Calculated properties

SiO2(101) (α-cristobalite, 4.9 single silanols/nm²), reaction O-SiHMe(OEt)* + H2O → O-SiHMe(OH)* + EtOH (co-reactant's ligand exchange; following O-H* + SiHMe(OEt)2 → O-SiHMe(OEt)* + EtOH; the grafted Si is bonded to one O of the surface), 1.63 nm² supercell by r2SCAN+rVV10 → TS bond length of the new Si-O bond 1.83 angstrom, H-O distance at the transition state (a bond that the reaction forms, shorter of two) 1.28 Å, H-O distance at the transition state (a bond that the reaction forms, longer of two) 1.41 Å, transition-state O-H bond length, shorter of the two bonds broken 1.06 angstrom, interatomic O-H distance at the TS for the longer of two bonds that break 1.15 angstrom, saddle-point distance R(Si···O) of the bond broken in the reaction 1.91 angstrom